First-principles data

orthorhombic CdSe₂ [Pnnm] by r2SCAN+rVV10 -> density ρ 5.97 g cm⁻³, ΔE vs. competing phases 58 meV atom⁻¹, cohesive energy 2.67 eV per atom